Computed values

crystal & space group & functional & remark & net magnetic moment μ [μB per atom] \\
\hline
MoNiP$_2$ & P6$_3$/mmc, No. 194 & DFT (PBEsol) & - & 0.00 \\
As$_2$BaCdSn & Cmc2$_1$, No. 36 & r2SCAN+rVV10 & - & 0.00 \\
HfIr$_2$Lu & Fm-3m, No. 225 & DFT (PBEsol) & - & 0.00 \\
Ti4AlSiC2 & P-6m2 & DFT (r2SCAN) & - & 0.00 \\
tetragonal potassium azide & I4/mcm, No. 140 & r2SCAN+rVV10 & - & 0.00 \\
Li$_3$Pd & Fm-3m, No. 225 & DFT (r2SCAN) & - & 0.00 \\
LaH & P42/mmc & r2SCAN+rVV10 & - & 0.00 \\
CuNNi$_2$Pt & P4/mmm, No. 123 & DFT (r2SCAN) & the magnetic order is undecided & 0.21 \\
BaSb2O6 & P-31m & DFT (r2SCAN) & - & 0.00 \\
C$_3$Lu$_4$ & I-43d, No. 220 & hybrid DFT (HSE06) & - & 0.00 \\
Al$_3$As$_4$In & P-43m, No. 215 & r2SCAN+rVV10 & - & 0.00 \\
AgNa$_5$Te$_3$ & Imm2, No. 44 & DFT (PBEsol) & - & 0.00 \\
Cu8Zn15Te6 & P-4m2 & DFT (LDA) & - & 0.00 \\
SrMg2Ga2N4 & Cm & DFT (r2SCAN) & - & 0.00 \\
Y3Rh7Si2 & R-3m & r2SCAN+rVV10 & - & 0.00 \\
BiSn$_2$Sr & P4/mmm, No. 123 & DFT (PBE) & - & 0.00 \\